Sc8CoAg2 in C2/m / r2SCAN meta-GGA / avg. Bader vol. (Sc) 14.7 Å³ / avg. Bader vol. (Co) 38.9 Å³ / avg. Bader vol. (Ag) 38.6 Å³
RbK2LuV2O8 in P-3m1 / HSE06 hybrid DFT / calculated band gap E_g 4.99 eV
Y3ScO4Br4 in Amm2 / r2SCAN+rVV10 / energy above the convex hull 14 meV atom⁻¹ / E_coh per atom 6.09 eV/atom / crystallographic density D_x 4.90 g/cc
IrAsSe in Pca21 / r2SCAN meta-GGA / energy separation between the two highest valence bands 0.00 eV